Computed values

Crystal  Symmetry  System  Theory  Remark  Result
Rb5Co2O4  P-1, no. 2  -  r2SCAN0  -  calculated gap between filled and empty levels 3.330 eV; largest spin moment on one atom 2.526 μB
Sc5Bi  Cmmm, no. 65  (100) facet, 8.9 Å film  LDA  doubtful: it includes the strain energy of another functional's geometry  surface energy 1.31 J/m²
Mg19Sn2In3  P1, no. 1  close pair  r2SCAN+D3(BJ)  -  density of states within about 0.4 eV of the Fermi level 0.392 states/eV per atom
Y4IrAg3  P4/mmm, no. 123  (110) facet, 7.4 Å film  PET-OMat-S (machine-learned potential)  -  surface energy 0.88 J/m²
Fe2CoNi  R3m, no. 160  (11-20) facet, 3.7 Å film  HSE06  -  net moment 2.25 μB per atom
ordered Ga0.5Al0.5P0.25As0.75  Cm, no. 8  -  r²SCAN  -  calculated widest gap near the Fermi level 1.688 eV; calculated gap between filled and empty levels 1.688 eV
Ti2NbAl5  I4/mmm  -  PET-OMat-S (machine-learned potential)  -  lowest optical phonon at the zone centre (negative if imaginary) 153.5 cm⁻¹
Ga5AlP3Sb3  Pmm2, no. 25  neutral gallium on the antimony site (site 3 of 3), 24-atom cell, from the pure elements  GGA-PBEsol  -  defect formation energy 0.83 eV
Cu11Ga3  Pm, no. 6  indium incorporated on the gallium sublattice (site 1 of 2), 1 in 6  r2SCAN+D3(BJ)  -  density of states within about 0.4 eV of the Fermi level 0.282 states/eV per atom
TeSe2  -  neutral tellurium vacancy in a sheet, 36-atom cell  PBEsol+D3  -  work function 5.78 eV
V12RuGe3  Pmmm  -  v2-sregTM  -  density of states within about 0.4 eV of the Fermi level 0.988 states/eV per atom
Hf2RhAu3  P4mm, no. 99  -  GGA-PBEsol  without LO-TO splitting  top optical phonon 171 cm⁻¹
ordered TaPbSe1.5S0.5  Cm, no. 8  -  r²SCAN  -  density of states within about 0.4 eV of the Fermi level 0.350 states/eV per atom; energy of mixing from TaPbSe2 and TaPbS2 in the P63/mmc structure 1.839 meV/atom
Ti2CuAl2  Fmm2, no. 42  -  GGA-PBEsol  -  density of states within about 0.4 eV of the Fermi level 0.710 states/eV per atom
TiSi4C5  Imm2  neutral Ti vacancy, 50-atom cell  r2SCAN+rVV10  -  net spin moment of the cell 2 μB; largest spin moment on one atom 0.481 μB
TiTaWAl  -  (110)-oriented film, about 12 Å thick, with Ga for the outermost Al  GGA-PBEsol  -  work function 4.85 eV
TaW3S7Se  Cm, no. 8  neutral interstitial tungsten, 24-atom cell  r2SCAN+D3(BJ)  doubtful: the cells may differ in a second way, such as a distortion that only some of them made, so their differences needn't come from the stated change  largest shift of a host atom 0.948 Å
YTiGe  I4/mmm, no. 139  (100) facet, 8.0 Å film  HSE12  -  density of states within about 0.2 eV of the Fermi level 0.233 states/eV per atom; spin polarisation near the Fermi level 85.51 %; largest spin moment on one atom 1.635 μB
CeNiAlSi3  Cmcm  -  GGA-PBEsol  -  calculated band gap 0.00 eV
CrFe2GaC  P4/mmm, no. 123  neutral iron on the chromium site, 30-atom cell  PBEsol+DMFT  -  largest lasting moment of a d shell in the paramagnet 1.461 μB; largest instantaneous moment of a d shell 2.420 μB
BiSb3Se4Te2  -  2D sheet  LAK  -  ionization potential 5.76 eV
Sc9Bi3C2N  P-3m1  -  GGA-PBEsol  -  longitudinal speed of sound in a polycrystal 5.492 km/s; transverse speed of sound in a polycrystal 3.276 km/s; elastic Debye temperature 410.8 K
Ga2Al4P5Se  Cm, no. 8  far pair  r2SCAN+rVV10  -  interaction energy of the pair (negative for attraction) 0.132 eV
indium(III) sulfide  -  chlorine incorporated on the sulfur sublattice (site 3 of 3) in a sheet, 1 in 12  LDA  doubtful  net spin moment of the cell 0.333 μB; largest spin moment on one atom 0.090 μB